Relaxed structures from a DFT study of interstitial K near the interface of amorphous SiO2 on amorphous InGaZnO4

They can include metastable forms and reference structures, such as a clean host or a free molecule. Learned potentials proposed many of the starting structures, and made any amorphous part.

A periodic cell (Ga20In20KO150Si35Zn20, charge +1), relaxed in r2SCAN:
246
Lattice="11 0 0 0 11 0 0 0 26.3236" pbc="T T T"
O 4.788 10.317 0.022
Si 9.469 10.167 0.101
O 7.766 9.937 0.269
O 9.883 0.642 0.442
O 6.77 1.862 0.363
O 4.755 3.708 0.434
O 1.532 7.53 0.465
K 2.276 4.957 0.638
Ga 6.36 0.122 0.75
Zn 8.891 2.197 0.672
O 2.358 2.409 0.685
O 2.116 10.425 0.771
In 5.515 5.838 0.885
O 9.088 6.346 1.008
O 6.252 7.784 1.195
O 10.111 9.115 1.186
Zn 10.9 6.355 1.452
In 8.267 8.075 1.667
Ga 1.124 8.847 1.834
Zn 4.029 3.172 2.085
In 1.819 1.036 2.193
O 8.842 3.251 2.266
O 0.601 4.833 2.393
O 6.177 10.756 2.518
O 4.467 5.354 2.628
Zn 4.786 9.266 2.658
O 2.883 8.451 2.762
Ga 10.469 3.562 3.035
O 0.235 7.502 3.061
O 0.862 10.257 3.135
O 5.808 2.806 3.175
O 3.614 10.912 3.245
O 0.267 1.939 3.255
O 2.982 2.475 3.469
Zn 7.747 2.443 3.58
Zn 3.722 6.946 3.72
O 8.198 8.557 3.662
Ga 5.633 4.553 3.882
O 7.089 5.603 4.014
Zn 7.462 10.27 4.005
In 5.087 1.045 4.142
Ga 2.39 9.832 4.116
Zn 0.785 5.771 4.162
O 8.556 0.825 4.328
O 5.209 8.146 4.29
In 10.672 0.572 4.71
O 10.272 4.397 4.718
In 10.028 8.108 4.667
O 2.518 6.095 4.937
Zn 6.906 7.395 4.932
Ga 2.599 2.188 5.254
O 1.799 0.533 5.397
O 6.175 10.765 5.379
O 7.251 3.068 5.541
O 4.783 4.523 5.488
In 8.348 4.907 5.562
O 2.751 8.986 5.674
O 10.609 9.754 5.711
O 8.683 6.965 5.849
O 4.303 1.854 5.955
O 0.27 6.916 6.018
Zn 5.016 9.196 6.04
O 1.901 3.55 6.322
Ga 3.203 4.968 6.335
O 10.161 1.77 6.404
In 7.995 1.229 6.46
Zn 10.876 3.581 6.496
Ga 1.96 7.509 6.483
Ga 5.635 3.442 6.781
O 6.273 7.889 6.994
In 2.037 10.451 7.26
O 9.465 4.766 7.392
O 3.094 6.401 7.451
Ga 10.06 6.622 7.468
O 8.244 10.456 7.487
O 6.665 4.863 7.605
Zn 10.106 9.749 7.6
O 4.252 10.097 7.629
Ga 4.532 0.911 7.745
O 6.164 1.776 7.654
O 4.038 3.881 7.933
Ga 7.568 8.806 7.937
O 1.557 8.569 8.09
O 2.754 1.252 8.187
O 9.268 8.08 8.299
Zn 5.686 6.59 8.404
Zn 10.371 1.582 8.459
O 8.511 2.208 8.502
Ga 2.402 3.019 8.463
O 0.353 10.929 8.482
O 0.55 3.229 8.743
Ga 7.971 4.017 8.674
O 0.416 6.117 8.726
In 2.289 6.97 9.39
Ga 6.819 1.461 9.466
O 4.349 7.628 9.514
Ga 10.771 4.682 9.647
O 6.868 9.09 9.633
O 5.025 0.704 9.725
In 4.783 9.594 9.824
O 6.616 3.3 9.942
Zn 4.826 4.091 9.894
O 8.946 4.908 9.982
Zn 0.907 9.671 10.021
O 3.11 3.026 10.256
O 6.268 6.09 10.412
O 3.472 5.549 10.577
O 2.83 10.118 10.756
O 7.653 0.698 10.904
O 10.294 10.373 10.868
In 3.116 1.124 11.002
In 8.361 9.637 10.966
O 1.359 8.013 11.056
Ga 7.91 5.862 11.242
O 0.524 4.992 11.31
Ga 4.763 6.729 11.321
O 9.743 2.533 11.42
Zn 2.341 4.275 11.53
O 8.933 7.332 11.669
Ga 10.551 0.923 11.864
In 7.72 2.663 11.865
O 1.251 1.629 11.97
O 4.763 8.517 12.03
O 5.673 2.523 12.347
In 0.118 6.929 12.336
Zn 10.553 3.861 12.597
O 7.57 4.662 12.6
In 2.682 8.948 12.732
O 7.573 9.489 12.889
O 3.575 1.116 13.07
O 4.551 5.74 13.069
O 9.9 0.075 13.432
O 2.169 6.888 13.367
Si 5.082 1.546 13.537
O 2.435 4.191 13.458
Ga 5.74 9.207 13.538
O 5.906 0.146 13.648
O 10.196 5.523 13.618
Zn 8.498 7.896 13.58
O 10.397 8.408 13.69
O 1.35 10.186 13.743
Zn 7.883 0.211 13.811
In 5.923 4.235 13.911
Si 3.096 5.648 13.886
In 1.88 2.062 13.996
O 8.191 2.121 14.024
O 10.833 2.713 14.13
Si 10.821 9.903 14.147
O 6.589 7.73 14.381
O 4.048 9.225 14.499
O 5.073 2.541 14.784
Si 9.448 2.577 14.975
Si 9.736 5.48 15.169
O 8.624 6.672 15.392
O 9.074 4.056 15.533
O 3.407 5.676 15.472
O 6.343 5.292 15.559
Si 6.966 6.734 15.618
O 10.367 10.04 15.714
O 2.084 2.057 15.972
O 0.027 5.728 16.09
Si 4.019 9.708 16.068
O 9.713 1.572 16.208
O 5.36 10.593 16.248
O 7.88 10.788 16.403
O 2.717 10.55 16.493
Si 9.488 0.03 16.637
O 4.373 3.755 17.039
Si 3.57 5.131 16.996
O 6.619 7.43 17.03
Si 2.442 1.035 17.135
O 4.181 8.475 17.087
Si 6.496 0.193 17.201
O 6.295 1.79 17.351
O 2.067 4.956 17.6
Si 0.563 5.545 17.592
Si 4.952 2.54 17.902
Si 5.226 7.516 17.859
O 3.769 1.438 18
O 4.425 6.124 17.957
O 1.227 0.971 18.203
O 0.577 7.035 18.235
O 9.874 10.802 18.178
O 10.556 4.596 18.445
O 6.469 10.535 18.682
Si 10.873 0.762 19.032
O 10.018 2.122 19.27
O 5.706 8.088 19.308
O 5.384 3.116 19.366
O 2.608 8.144 19.573
Si 10.326 3.633 19.721
Si 1.162 7.416 19.676
Si 5.873 9.616 19.863
O 3.142 4.049 20.339
O 4.361 9.999 20.328
O 0.234 0.083 20.445
O 0.165 8.432 20.444
O 1.349 6.059 20.531
O 0.673 3.525 20.597
Si 4.719 3.892 20.596
O 9.167 4.237 20.709
O 5.272 5.406 20.811
Si 3.327 8.869 20.838
Si 1.787 4.588 21
O 6.768 9.766 21.198
Si 0.591 9.76 21.281
O 4.033 7.694 21.731
O 2.165 9.631 21.667
O 4.966 3.064 21.968
Si 5.002 6.435 22.024
Si 8.847 4.016 22.279
O 7.566 3.058 22.421
O 6.462 6.988 22.415
O 1.927 4.662 22.604
O 6.088 0.863 22.735
O 10.803 9.818 22.669
Si 6.746 10.388 22.708
Si 6.141 2.455 22.881
O 8.885 8.035 22.944
O 10.155 3.433 23.022
O 8.497 5.421 23.111
O 8.306 10.598 23.127
O 4.358 5.575 23.276
Si 7.795 6.905 23.277
Si 9.441 9.495 23.418
Si 2.905 5.051 23.799
O 5.995 9.44 23.762
O 5.869 2.888 24.428
Si 10.54 3.43 24.608
O 2.283 6.34 24.603
O 2.961 3.692 24.737
O 0.738 2.361 24.869
O 7.438 6.972 24.876
O 2.993 0.869 25.017
O 2.889 9.076 25.024
O 9.803 9.518 24.987
O 10.842 4.913 25.222
O 9.099 3.127 25.34
Si 2.28 2.314 25.376
In 5.926 8.472 25.503
In 8.788 5.319 25.595
Si 2.679 7.558 25.606
Si 3.173 10.469 25.855
Si 6.093 3.191 25.982
O 4.222 7.131 26.057
O 6.944 4.574 26.269

A periodic cell (Ga20In20KO150Si35Zn20, charge +1), relaxed in r2SCAN:
246
Lattice="11 0 0 0 11 0 0 0 26.3236" pbc="T T T"
O 7.034 4.462 0.005
Si 9.386 10.066 0.121
O 4.746 10.207 0.061
O 6.751 1.801 0.325
O 7.691 9.831 0.278
O 4.735 3.731 0.374
O 9.784 0.53 0.527
O 2.003 2.323 0.529
K 2.402 4.733 0.48
Zn 8.867 2.145 0.579
O 1.601 7.454 0.55
Ga 6.312 0.079 0.7
O 2.11 10.366 0.806
In 5.455 5.668 0.871
O 9.34 6.134 1.075
O 6.402 7.513 1.157
O 10.088 9.005 1.173
Zn 0.163 6.337 1.431
In 8.367 7.802 1.717
Ga 1.111 8.905 1.837
In 1.925 1.106 2.169
O 9.019 3.227 2.181
O 0.906 4.801 2.49
O 6.078 10.787 2.486
O 4.381 5.456 2.712
Zn 4.659 9.41 2.692
O 2.831 8.533 2.847
Ga 10.586 3.582 3.007
O 0.188 7.503 3.106
O 0.8 10.308 3.145
O 5.997 2.86 3.165
O 3.522 0.033 3.313
Zn 2.723 4.411 3.276
O 0.45 2.023 3.366
Zn 7.847 2.472 3.478
O 3.082 2.594 3.594
O 8.155 8.576 3.633
Ga 5.621 4.535 3.817
Zn 3.714 7.082 3.835
Zn 7.414 10.323 3.884
In 5.064 1.235 4.049
O 7.048 5.655 4.009
Ga 2.299 9.918 4.185
O 8.58 0.84 4.255
Zn 0.614 5.923 4.313
O 5.186 8.273 4.32
In 10.659 0.609 4.681
O 10.261 4.452 4.663
O 2.529 5.789 4.72
In 9.97 8.219 4.668
Zn 6.875 7.433 4.918
Ga 2.579 2.159 5.327
O 6.194 10.911 5.308
O 1.768 0.518 5.458
O 4.804 4.54 5.479
In 8.327 4.937 5.532
O 7.277 3.11 5.594
O 2.673 8.987 5.699
O 10.57 9.813 5.747
O 8.701 6.987 5.841
O 4.294 1.858 5.986
O 0.281 6.99 6.034
Zn 5.089 9.329 6.029
Ga 3.209 4.964 6.346
In 7.95 1.233 6.394
O 10.131 1.8 6.378
O 1.88 3.546 6.373
Zn 10.855 3.598 6.476
Ga 1.862 7.658 6.657
Ga 5.664 3.481 6.777
O 6.287 7.934 6.976
In 2.044 10.515 7.327
O 9.472 4.795 7.362
O 3.007 6.439 7.377
Ga 10.021 6.648 7.463
O 8.191 10.515 7.526
O 6.665 4.91 7.638
Zn 10.063 9.851 7.633
O 4.255 10.131 7.61
O 6.167 1.823 7.666
Ga 4.549 0.946 7.75
O 4.027 3.945 7.934
Ga 7.564 8.837 7.946
O 2.776 1.29 8.237
O 1.578 8.65 8.232
O 9.275 8.132 8.284
Zn 10.36 1.637 8.449
Zn 5.743 6.615 8.422
O 8.514 2.234 8.5
Ga 2.402 3.059 8.481
O 0.342 10.99 8.501
Ga 7.971 4.03 8.68
O 0.41 6.17 8.722
O 0.553 3.263 8.766
In 2.309 6.95 9.437
Ga 6.854 1.462 9.454
O 4.362 7.617 9.485
Ga 10.779 4.722 9.645
O 5.053 0.693 9.721
O 6.87 9.06 9.65
In 4.789 9.587 9.827
Zn 4.852 4.098 9.906
O 6.632 3.301 9.955
O 8.956 4.937 9.968
Zn 0.916 9.666 10.05
O 3.14 3.041 10.266
O 6.279 6.089 10.434
O 3.481 5.555 10.598
O 2.845 10.118 10.756
O 7.675 0.683 10.893
O 10.303 10.351 10.877
In 3.134 1.127 10.993
In 8.367 9.62 10.986
O 1.388 8.004 11.091
O 0.545 4.999 11.306
Ga 7.923 5.854 11.262
Ga 4.781 6.719 11.348
O 9.751 2.523 11.417
Zn 2.354 4.263 11.55
O 8.942 7.331 11.677
Ga 10.56 0.913 11.859
In 7.729 2.639 11.875
O 1.262 1.622 11.961
O 4.774 8.508 12.031
O 5.684 2.5 12.352
In 0.141 6.918 12.359
Zn 10.572 3.843 12.588
O 7.579 4.642 12.604
In 2.696 8.942 12.753
O 7.587 9.479 12.91
O 3.584 1.095 13.065
O 4.565 5.719 13.076
O 9.909 0.066 13.429
O 2.187 6.874 13.389
Si 5.088 1.525 13.542
O 2.443 4.175 13.472
O 10.191 5.502 13.598
Zn 8.514 7.883 13.594
Ga 5.755 9.188 13.551
O 5.913 0.127 13.663
O 10.415 8.4 13.694
O 1.36 10.189 13.748
Zn 7.891 0.196 13.848
In 5.936 4.212 13.923
Si 3.111 5.63 13.902
In 1.887 2.028 14.001
O 8.2 2.106 14.032
O 10.844 2.694 14.125
Si 10.83 9.898 14.149
O 6.599 7.7 14.38
O 4.065 9.199 14.508
O 5.075 2.521 14.787
Si 9.464 2.558 14.98
Si 9.753 5.462 15.158
O 8.643 6.654 15.389
O 9.096 4.039 15.535
O 3.441 5.655 15.481
O 6.368 5.265 15.567
Si 6.984 6.711 15.621
O 10.366 10.024 15.712
O 2.079 2.009 15.977
O 0.067 5.718 16.043
Si 4.036 9.67 16.083
O 9.725 1.548 16.209
O 5.375 10.555 16.271
O 7.886 10.773 16.423
O 2.729 10.507 16.496
Si 9.495 0.008 16.65
O 4.369 3.717 17.042
Si 3.59 5.107 17.007
O 6.64 7.409 17.031
Si 2.448 0.989 17.141
O 4.195 8.429 17.09
Si 6.501 0.165 17.234
O 6.294 1.761 17.376
O 2.081 4.961 17.598
Si 0.573 5.539 17.559
Si 4.947 2.511 17.919
Si 5.25 7.482 17.869
O 3.772 1.4 18.003
O 4.463 6.083 17.968
O 1.242 0.909 18.214
O 0.555 7.03 18.197
O 9.889 10.757 18.183
O 10.556 4.568 18.367
O 6.475 10.506 18.715
Si 10.882 0.725 19.038
O 10.025 2.09 19.213
O 5.726 8.052 19.315
O 5.354 3.094 19.382
Si 10.32 3.608 19.648
Si 1.125 7.412 19.647
O 2.591 8.101 19.561
Si 5.866 9.577 19.888
O 4.342 9.946 20.317
O 3.141 4.119 20.353
O 0.138 8.445 20.402
O 0.226 0.079 20.472
O 0.671 3.51 20.519
O 1.266 6.053 20.5
Si 4.706 3.871 20.623
O 9.126 4.201 20.589
Si 3.313 8.813 20.833
O 5.338 5.354 20.862
Si 1.744 4.596 20.974
O 6.728 9.706 21.244
Si 0.579 9.738 21.287
O 4.023 7.634 21.716
O 2.153 9.578 21.663
O 4.888 2.989 21.971
Si 4.988 6.38 22.062
Si 8.784 3.968 22.153
O 7.483 3.036 22.291
O 1.824 4.676 22.58
O 6.404 6.956 22.561
O 10.802 9.766 22.683
Si 6.739 10.35 22.748
O 6.066 0.818 22.752
Si 6.104 2.417 22.866
O 10.078 3.329 22.866
O 8.861 8.007 22.905
O 8.499 5.373 22.977
O 8.312 10.578 23.105
O 4.286 5.49 23.255
Si 7.829 6.83 23.275
Si 9.423 9.454 23.411
Si 2.838 4.956 23.775
O 6.038 9.422 23.857
O 5.902 2.88 24.405
Si 10.495 3.272 24.437
O 0.671 2.156 24.575
O 2.874 3.542 24.625
O 2.284 6.233 24.665
O 7.595 6.86 24.898
O 2.964 0.752 25.004
O 2.822 8.986 25.043
O 9.744 9.461 24.992
O 10.862 4.723 25.102
O 9.077 2.983 25.212
Si 2.147 2.167 25.251
In 8.861 5.181 25.633
Si 2.713 7.469 25.635
In 6.063 8.359 25.554
Si 3.15 10.371 25.861
Si 6.064 3.163 25.982
O 4.261 7.097 26.07

A periodic cell (Ga20In20KO150Si35Zn20, net moment 1 μB), relaxed in r2SCAN:
246
Lattice="11 0 0 0 11 0 0 0 26.3236" pbc="T T T"
Si 9.3 9.993 0.038
O 4.869 10.419 0.012
O 9.832 0.486 0.082
O 7.633 9.95 0.124
O 6.887 1.894 0.407
O 1.499 7.628 0.486
Zn 8.992 2.088 0.606
O 4.722 3.645 0.567
Zn 0.44 5.897 0.659
Ga 6.382 0.19 0.779
O 2.19 2.697 0.833
O 2.211 10.691 0.804
In 5.34 5.763 0.88
O 9.537 6.073 1.044
O 6.604 7.441 1.134
O 9.946 9.056 1.203
In 8.559 7.566 1.989
Ga 0.861 8.705 2.017
O 9.063 3.189 2.167
Zn 2.893 4.019 2.179
In 1.971 1.113 2.288
O 1.007 4.832 2.265
O 6.103 10.789 2.515
O 4.282 5.413 2.673
O 2.672 8.486 2.845
Zn 4.667 9.394 2.776
Ga 10.66 3.658 2.906
O 10.898 7.498 3.148
O 0.748 10.298 3.129
O 6.005 2.865 3.175
O 0.433 2.055 3.333
O 3.553 10.951 3.366
Zn 7.862 2.499 3.489
O 3.134 2.586 3.526
Zn 3.636 7.015 3.747
Ga 5.562 4.538 3.796
O 8.121 8.554 3.753
O 7.021 5.659 3.945
Zn 7.41 10.309 3.942
Zn 0.724 5.946 4.047
In 5.063 1.238 4.065
Ga 2.252 9.881 4.172
O 8.566 0.845 4.261
O 5.111 8.215 4.288
O 10.316 4.534 4.551
In 10.65 0.64 4.687
O 2.418 6.147 4.949
Zn 6.799 7.405 4.949
In 9.916 8.216 4.87
Ga 2.575 2.24 5.261
O 6.144 10.89 5.322
O 1.766 0.587 5.407
O 4.768 4.596 5.462
In 8.358 4.947 5.456
O 7.269 3.139 5.598
O 2.658 9.031 5.721
O 10.635 9.862 5.803
O 8.588 6.968 5.941
O 4.281 1.921 5.971
Zn 4.998 9.319 6.005
O 0.194 6.994 6.114
O 10.119 1.869 6.348
O 1.865 3.595 6.332
Ga 3.169 5.014 6.309
In 7.935 1.253 6.404
Zn 10.861 3.667 6.379
Ga 1.893 7.553 6.534
Ga 5.621 3.499 6.756
O 6.193 7.936 6.955
O 9.448 4.769 7.339
In 1.988 10.503 7.273
O 3.032 6.424 7.46
Ga 9.994 6.631 7.536
O 8.181 10.48 7.454
O 4.227 10.149 7.612
Ga 4.511 0.966 7.72
O 6.143 1.82 7.659
O 6.602 4.909 7.661
Zn 10.046 9.837 7.678
O 4.012 3.934 7.931
Ga 7.515 8.816 7.891
O 2.741 1.289 8.214
O 1.553 8.625 8.186
O 9.219 8.134 8.335
Zn 10.368 1.671 8.385
Zn 5.63 6.596 8.367
O 0.325 0.009 8.499
O 8.493 2.213 8.491
Ga 2.394 3.062 8.472
Ga 7.955 4.022 8.629
O 0.555 3.258 8.786
O 0.354 6.159 8.799
In 2.267 6.969 9.416
Ga 6.821 1.455 9.45
O 4.337 7.624 9.51
O 6.825 9.087 9.597
O 5.024 0.71 9.727
Ga 10.755 4.68 9.68
In 4.748 9.605 9.766
O 6.619 3.295 9.95
Zn 4.838 4.12 9.867
O 8.922 4.905 9.96
Zn 0.917 9.653 9.995
O 3.13 3.044 10.268
O 6.238 6.071 10.441
O 3.439 5.567 10.603
O 2.825 10.119 10.755
O 7.667 0.685 10.901
In 8.359 9.587 10.888
O 10.295 10.321 10.858
In 3.124 1.129 10.98
O 1.359 8.008 11.103
Ga 7.89 5.847 11.232
O 0.508 4.979 11.347
Ga 4.743 6.73 11.327
O 9.745 2.531 11.423
Zn 2.334 4.265 11.54
O 8.93 7.305 11.665
Ga 10.544 0.902 11.804
In 7.714 2.684 11.821
O 1.244 1.604 11.964
O 4.735 8.495 12.049
O 5.681 2.512 12.366
In 0.106 6.908 12.354
Zn 10.547 3.84 12.625
O 7.573 4.66 12.612
In 2.662 8.934 12.721
O 7.535 9.458 12.805
O 3.57 1.111 13.069
O 4.53 5.721 13.096
O 9.897 0.067 13.395
O 2.145 6.867 13.408
Si 5.077 1.534 13.546
O 2.413 4.164 13.473
Ga 5.728 9.197 13.525
Zn 7.876 0.215 13.607
O 10.177 5.507 13.65
Zn 8.475 7.897 13.558
O 5.898 0.129 13.659
O 10.367 8.396 13.692
O 1.337 10.168 13.759
In 5.916 4.22 13.905
Si 3.073 5.622 13.902
In 1.86 2.025 13.987
O 8.174 2.094 13.993
Si 10.799 9.895 14.127
O 10.816 2.693 14.161
O 6.625 7.775 14.432
O 4.039 9.218 14.497
O 5.067 2.526 14.798
Si 9.411 2.542 14.966
Si 9.702 5.436 15.192
O 9.012 4.016 15.527
O 6.306 5.309 15.546
O 3.367 5.638 15.496
O 8.62 6.642 15.456
Si 6.964 6.733 15.645
O 10.33 10.031 15.691
O 2.057 2.024 15.975
O 0 5.609 16.127
Si 4.004 9.687 16.061
O 9.653 1.546 16.215
O 5.33 10.581 16.281
O 2.699 10.521 16.496
O 7.85 10.726 16.479
Si 9.449 10.998 16.628
Si 3.555 5.087 17.007
Si 2.439 1.006 17.131
O 4.405 3.74 17.059
O 6.591 7.393 17.075
O 4.15 8.442 17.067
Si 6.471 0.168 17.234
O 6.295 1.77 17.385
O 2.063 4.838 17.624
Si 0.562 5.435 17.613
Si 4.949 2.516 17.925
Si 5.179 7.493 17.866
O 3.761 1.419 17.997
O 4.363 6.11 17.98
O 1.251 0.919 18.235
O 0.604 6.936 18.231
O 9.884 10.753 18.158
O 10.559 4.529 18.52
O 6.412 10.536 18.73
Si 10.884 0.685 19.021
O 10.068 2.048 19.32
O 5.616 8.092 19.321
O 5.345 3.074 19.407
O 2.567 8.176 19.558
Si 1.196 7.322 19.661
Si 10.325 3.56 19.788
Si 5.791 9.614 19.887
O 4.278 10.029 20.345
O 0.132 8.264 20.448
O 0.194 10.95 20.427
O 1.513 5.986 20.501
O 3.111 3.802 20.567
O 0.63 3.53 20.73
Si 4.715 3.814 20.676
O 9.101 4.065 20.748
O 5.117 5.384 20.791
Si 3.277 8.87 20.844
Si 1.802 4.534 21.127
Si 0.515 9.615 21.244
O 6.661 9.728 21.239
O 4.012 7.715 21.716
O 2.078 9.562 21.704
O 5.148 3.056 22.031
Si 4.962 6.44 22.002
Si 8.856 3.867 22.335
O 6.462 6.914 22.312
O 7.705 2.777 22.604
O 10.687 9.688 22.62
O 1.907 4.771 22.725
O 8.873 7.851 22.776
Si 6.649 10.27 22.781
O 6.019 0.756 22.886
Si 6.195 2.349 23.022
O 10.246 3.47 23.063
O 8.405 5.263 23.074
O 8.236 10.431 23.148
Si 7.766 6.759 23.202
O 4.358 5.655 23.303
Si 9.326 9.277 23.37
O 5.947 9.263 23.803
Si 2.893 5.269 23.897
K 0.706 0.088 24.432
O 5.863 2.829 24.53
Si 10.678 3.607 24.629
O 2.328 6.635 24.58
O 7.507 6.903 24.799
O 0.911 2.573 24.87
O 3.021 4.014 24.928
O 9.703 9.246 24.947
O 2.844 9.307 25.12
O 3.119 1.164 25.182
O 10.953 5.119 25.166
O 9.299 3.248 25.422
Si 2.408 2.637 25.563
In 8.71 5.32 25.686
Si 2.718 7.753 25.698
In 6.138 8.447 25.652
Si 3.299 10.681 25.953
Si 6.046 3.18 26.105
O 4.239 7.353 26.195
O 6.905 4.564 26.297

A periodic cell (Ga20In20KO150Si35Zn20, charge +1), relaxed in r2SCAN:
246
Lattice="11 0 0 0 11 0 0 0 26.3236" pbc="T T T"
Si 9.319 10.003 0.026
O 4.876 10.398 0.032
O 9.842 0.498 0.083
O 7.649 9.944 0.134
O 6.883 1.894 0.424
O 1.517 7.614 0.506
Zn 8.996 2.093 0.607
O 4.737 3.675 0.578
Zn 0.439 5.892 0.658
Ga 6.391 0.183 0.777
O 2.216 2.687 0.838
O 2.22 10.67 0.821
In 5.366 5.766 0.88
O 9.531 6.086 1.025
O 6.612 7.45 1.135
O 9.971 9.067 1.192
In 8.576 7.593 1.952
Ga 0.885 8.71 2.01
O 9.07 3.182 2.178
Zn 2.91 4.017 2.172
In 1.978 1.111 2.286
O 1.011 4.823 2.263
O 6.107 10.782 2.515
O 4.3 5.42 2.671
O 2.7 8.493 2.849
Zn 4.664 9.403 2.782
Ga 10.668 3.651 2.91
O 10.917 7.498 3.136
O 0.759 10.292 3.131
O 6.006 2.854 3.174
O 0.441 2.047 3.335
O 3.557 10.959 3.375
Zn 7.866 2.496 3.494
O 3.138 2.589 3.528
O 8.136 8.555 3.721
Ga 5.562 4.526 3.796
Zn 3.647 7.016 3.759
O 7.02 5.643 3.939
Zn 7.415 10.304 3.941
Zn 0.729 5.941 4.043
In 5.069 1.234 4.071
Ga 2.257 9.886 4.18
O 8.569 0.839 4.263
O 5.128 8.212 4.286
O 10.317 4.532 4.547
In 10.655 0.638 4.687
O 2.425 6.136 4.939
Zn 6.811 7.4 4.935
In 9.924 8.208 4.85
Ga 2.582 2.234 5.263
O 6.146 10.88 5.316
O 1.771 0.579 5.408
O 4.771 4.592 5.459
In 8.357 4.943 5.455
O 7.277 3.134 5.584
O 2.667 9.023 5.718
O 10.629 9.854 5.783
O 8.586 6.967 5.901
O 4.29 1.919 5.968
Zn 5.008 9.311 6.011
O 0.198 6.99 6.098
O 10.127 1.869 6.343
O 1.869 3.594 6.32
Ga 3.173 5.01 6.309
In 7.949 1.259 6.41
Zn 10.869 3.667 6.386
Ga 1.893 7.551 6.535
Ga 5.622 3.497 6.757
O 6.208 7.936 6.957
O 9.453 4.775 7.321
In 2.004 10.497 7.279
O 8.196 10.474 7.43
O 3.031 6.422 7.454
Ga 10.011 6.625 7.53
O 6.615 4.909 7.642
O 4.233 10.148 7.61
Ga 4.518 0.964 7.725
O 6.15 1.821 7.65
Zn 10.06 9.828 7.667
O 4.014 3.933 7.924
Ga 7.523 8.824 7.895
O 2.744 1.293 8.194
O 1.545 8.621 8.173
O 9.226 8.125 8.303
Zn 10.373 1.667 8.389
Zn 5.651 6.603 8.381
O 0.331 0.006 8.485
O 8.5 2.22 8.478
Ga 2.397 3.062 8.471
Ga 7.955 4.026 8.63
O 0.556 3.262 8.77
O 0.368 6.149 8.783
Ga 6.818 1.466 9.449
In 2.273 6.976 9.414
O 4.34 7.633 9.503
O 6.84 9.1 9.598
O 5.023 0.715 9.717
Ga 10.76 4.682 9.681
In 4.758 9.608 9.786
O 6.62 3.304 9.939
Zn 4.836 4.118 9.877
O 8.927 4.926 9.939
Zn 0.914 9.664 10.006
O 3.127 3.045 10.261
O 6.242 6.083 10.425
O 3.447 5.567 10.591
O 2.825 10.128 10.746
O 10.29 10.346 10.844
O 7.664 0.694 10.887
In 8.357 9.606 10.916
In 3.119 1.135 10.991
O 1.36 8.014 11.093
Ga 7.895 5.856 11.226
O 0.511 4.988 11.342
Ga 4.747 6.732 11.329
O 9.742 2.546 11.411
Zn 2.336 4.272 11.537
O 8.925 7.318 11.66
Ga 10.541 0.918 11.81
In 7.712 2.676 11.833
O 1.241 1.619 11.958
O 4.742 8.507 12.036
O 5.673 2.517 12.349
In 0.111 6.918 12.357
Zn 10.539 3.855 12.623
O 7.571 4.662 12.596
In 2.667 8.941 12.728
O 7.542 9.47 12.828
O 3.567 1.12 13.068
O 4.535 5.73 13.084
O 9.89 0.074 13.389
O 2.152 6.875 13.396
Si 5.076 1.544 13.538
O 2.417 4.174 13.464
Ga 5.727 9.204 13.53
O 5.894 0.137 13.649
O 10.175 5.521 13.646
Zn 8.477 7.896 13.567
Zn 7.873 0.212 13.676
O 10.37 8.406 13.683
O 1.335 10.181 13.741
In 5.923 4.23 13.907
Si 3.078 5.629 13.897
In 1.857 2.039 13.989
O 8.171 2.102 13.993
O 10.811 2.7 14.149
Si 10.799 9.905 14.122
O 6.613 7.771 14.422
O 4.036 9.223 14.492
O 5.074 2.536 14.787
Si 9.41 2.555 14.965
Si 9.701 5.45 15.191
O 8.617 6.658 15.445
O 9.009 4.03 15.518
O 6.312 5.313 15.546
O 3.376 5.641 15.488
Si 6.959 6.742 15.644
O 10.332 10.044 15.684
O 2.063 2.044 15.971
O 10.997 5.617 16.127
Si 4 9.696 16.059
O 9.656 1.558 16.21
O 5.333 10.584 16.27
O 2.696 10.537 16.481
O 7.849 10.741 16.453
Si 9.449 0.01 16.624
Si 3.557 5.089 17.003
Si 2.436 1.02 17.126
O 4.413 3.746 17.058
O 6.583 7.407 17.069
O 4.142 8.454 17.067
Si 6.471 0.172 17.227
O 6.293 1.772 17.383
O 2.063 4.832 17.611
Si 0.565 5.435 17.612
Si 4.949 2.519 17.927
Si 5.172 7.503 17.865
O 3.758 1.425 17.995
O 4.359 6.118 17.973
O 1.238 0.934 18.217
O 0.62 6.935 18.23
O 9.873 10.766 18.155
O 10.561 4.534 18.523
O 6.417 10.532 18.72
Si 10.879 0.695 19.016
O 10.062 2.055 19.329
O 5.611 8.097 19.321
O 5.345 3.073 19.41
O 2.576 8.178 19.564
Si 1.207 7.318 19.661
Si 10.324 3.567 19.793
Si 5.791 9.62 19.884
O 4.28 10.036 20.349
O 0.138 8.258 20.444
O 0.204 10.95 20.411
O 1.527 5.985 20.504
O 3.11 3.787 20.577
O 0.626 3.535 20.738
Si 4.713 3.813 20.678
O 9.104 4.078 20.761
O 5.102 5.388 20.789
Si 3.28 8.876 20.849
Si 1.805 4.531 21.131
Si 0.516 9.615 21.229
O 6.659 9.737 21.241
O 4.017 7.724 21.729
O 2.075 9.564 21.708
O 5.156 3.068 22.04
Si 4.959 6.442 22.001
Si 8.864 3.869 22.345
O 6.466 6.903 22.309
O 7.711 2.783 22.62
O 10.674 9.694 22.598
O 1.91 4.767 22.732
O 8.873 7.849 22.785
Si 6.643 10.275 22.782
O 6.018 0.763 22.902
Si 6.2 2.356 23.028
O 10.254 3.467 23.073
O 8.417 5.262 23.109
Si 7.765 6.76 23.203
O 8.226 10.43 23.163
O 4.365 5.657 23.311
Si 9.326 9.282 23.362
O 5.936 9.268 23.805
Si 2.905 5.252 23.899
K 0.743 0.086 24.365
O 5.871 2.837 24.543
Si 10.684 3.597 24.636
O 2.339 6.606 24.61
O 7.496 6.908 24.803
O 0.912 2.558 24.889
O 3.036 3.988 24.923
O 9.719 9.255 24.939
O 2.855 9.286 25.135
O 3.126 1.144 25.196
O 10.961 5.108 25.179
O 9.3 3.248 25.428
Si 2.415 2.62 25.563
In 6.145 8.451 25.643
In 8.719 5.321 25.657
Si 2.733 7.734 25.71
Si 3.304 10.662 25.964
Si 6.057 3.188 26.113
O 4.258 7.343 26.21
O 6.927 4.565 26.318
